HfSe3, sheet | WC | lowest zone-centre optic mode frequency (negative when imaginary) 39.48 cm⁻¹